## trigonal protactinium plutonium vanadium oxide PaPuVO6 (space group P-31c)
r2SCAN results
m* of holes parallel to the (001) plane: 11 m₀
c-axis hole effective mass: 3.8 m₀

## AuS (space group C2/m)
r2SCAN+rVV10 results
effective mass of holes at 3° to the a-axis: 0.35 m₀
m_h* along b: 0.44 m₀
effective mass of holes at 3° to the ab-plane normal: 1.8 m₀

## orthorhombic InBr2F (space group Immm)
r2SCAN+rVV10 results
m_h* along b: 1.5 m₀
c-axis hole effective mass: 3.3 m₀
hole effective mass along the a axis: 14 m₀

## triclinic CsC4O3N2H4I (space group P-1)
r2SCAN results
m_h* along b: 1.2 m₀
effective mass of holes at 6° to the a-axis: 25 m₀

## C12H15N5O5 (space group P-1)
r2SCAN+rVV10 results
effective mass of holes at 4° to the ab-plane normal: 5.0 m₀
hole effective mass at 8° from the b axis: 11 m₀
hole effective mass at 9° from the normal to the bc plane: 25 m₀

## monoclinic thallium platinum sulfide Tl2Pt5S6 (space group P2_1/c)
r2SCAN results
effective mass of holes at 16° to the a-axis: 0.84 m₀
m_h* along b: 1.7 m₀
effective mass of holes at 16° to the ab-plane normal: 2.4 m₀

## CuS3Br (space group Pmna)
r2SCAN results
c-axis hole effective mass: 1.7 m₀
m_h* along b: 2.0 m₀
hole effective mass along the a axis: 10 m₀

## FrBi(SeO4)2 (space group R-3)
r2SCAN results
m* of holes parallel to the (001) plane: 7.0 m₀
c-axis hole effective mass: 13 m₀

## monoclinic lead thorium telluride PbThTe3 (space group P2_1/m)
r2SCAN+rVV10 results
hole eff. mass (6° from c): 0.49 m₀
m_h* along b: 0.82 m₀
hole effective mass at 6° from the normal to the bc plane: 0.97 m₀

## monoclinic (NH3)2·H2O (space group P2_1/c)
r2SCAN+rVV10 results
m_h* along b: 1.6 m₀
effective mass of holes at 14° to the a-axis: 11 m₀

## orthorhombic cesium lithium indium antimonide Cs2LiInSb2 (space group Ibam)
r2SCAN+rVV10 results
hole effective mass along the a axis: 0.37 m₀
c-axis hole effective mass: 0.55 m₀
m_h* along b: 2.8 m₀

## SbCl5 (space group P63/mmc)
r2SCAN+rVV10 results
m* of holes parallel to the (001) plane: 11 m₀
c-axis hole effective mass: 3.3 m₀

## monoclinic rubidium potassium protactinium oxide Rb2KPaO4 (space group P2/m)
r2SCAN results
hole effective mass at 12° from [10−1]: 1.4 m₀
m_h* along b: 5.5 m₀
hole effective mass at 14° from [101]: 7.8 m₀

## Cs4RuO4 (space group C2/m)
r2SCAN+rVV10 results
effective mass of holes at 6° to the a-axis: 11 m₀
m_h* along b: 20 m₀
effective mass of holes at 6° to the ab-plane normal: 42 m₀

## orthorhombic barium gallium oxide Ba2Ga2O5 (space group Imma)
r2SCAN results
hole effective mass along the a axis: 0.71 m₀
c-axis hole effective mass: 9.9 m₀

## monoclinic TlOH (space group P2_1)
r2SCAN+rVV10 results
m_h* along b: 0.41 m₀
effective mass of holes at 5° to the a-axis: 0.65 m₀
effective mass of holes at 5° to the ab-plane normal: 0.77 m₀

## triclinic magnesium indium selenide MgIn2Se4 (space group P-1)
r2SCAN+rVV10 results
hole effective mass at 5° from [110]: 0.81 m₀
hole effective mass at 3° from [1−10]: 0.94 m₀
hole effective mass perpendicular to the ab plane: 32 m₀

## RbAs (space group P212121)
r2SCAN+rVV10 results
hole effective mass along the a axis: 0.41 m₀
m_h* along b: 3.7 m₀
c-axis hole effective mass: 22 m₀

## triclinic potassium lead oxide K4PbO4 (space group P-1)
r2SCAN results
hole effective mass at 18° from the b axis: 22 m₀
hole effective mass at 13° from [11−1]: 23 m₀
hole effective mass at 23° from [1−11]: 35 m₀

## monoclinic gallium vanadium oxide GaVO4 (space group C2/m)
r2SCAN results
m_h* along b: 1.1 m₀
effective mass of holes at 5° to the a-axis: 6.8 m₀
effective mass of holes at 5° to the ab-plane normal: 14 m₀

## trigonal CaFePoO6 (space group P-31c)
r2SCAN+U results
m* of holes parallel to the (001) plane: 3.5 m₀
c-axis hole effective mass: 6.3 m₀

## Rb3K2AgBr6 (space group C2/m)
r2SCAN+rVV10 results
hole effective mass along [10−1]: 6.1 m₀
hole effective mass along [101]: 20 m₀

## monoclinic rubidium bismuth copper chloride RbBiCuCl6 (space group C2)
r2SCAN+rVV10 results
hole effective mass along the a axis: 7.3 m₀
hole effective mass perpendicular to the ab plane: 9.5 m₀
m_h* along b: 14 m₀

## triclinic C21H21NO (space group P1)
r2SCAN+rVV10 results
hole effective mass along the a axis: 3.6 m₀

## monoclinic Ba4La2RuSbO12 (space group C2/m)
r2SCAN results
m_h* along b: 1.6 m₀

## Mn(SO4)2 (space group R3)
r2SCAN+U results
m* of holes parallel to the (001) plane: 9.5 m₀
c-axis hole effective mass: 9.1 m₀

## Cs3TlCa2Cl9 (space group P-3m1)
r2SCAN+rVV10 results
m* of holes parallel to the (001) plane: 5.9 m₀
c-axis hole effective mass: 34 m₀

## orthorhombic BaSrP2O7 (space group Pnma)
r2SCAN results
m_h* along b: 3.2 m₀
hole effective mass along the a axis: 3.3 m₀

## monoclinic C5H9ClN6O2 (space group P2_1)
r2SCAN+rVV10 results
effective mass of holes at 8° to the a-axis: 1.3 m₀
effective mass of holes at 8° to the ab-plane normal: 12 m₀
m_h* along b: 43 m₀

## tetragonal barium zirconium titanium oxide Ba4Zr3TiO12 (space group P4/mmm)
r2SCAN results
m* of holes parallel to the (001) plane: 2.8 m₀
c-axis hole effective mass: 5.4 m₀

## Ba(O2)2 (space group C2)
r2SCAN results
hole eff. mass (22° from c): 3.9 m₀
hole effective mass at 9° from [101]: 5.7 m₀
m_h* along b: 13 m₀

## CoUI6 (space group P-1)
r2SCAN+U+rVV10 results
hole effective mass along the a axis: 8.5 m₀